Calculations on PrCo2As2 in I4/mmm (compare: mixture) with RPBE against the same mixture yield an energy in RPBE above the mixture of its competing phases of 5 meV per atom. With RPBE against the same mixture relaxed again, we obtain for HfW4C5 in R3m (compare: mixture) an energy in RPBE above the mixture of its competing phases of 93 meV per atom.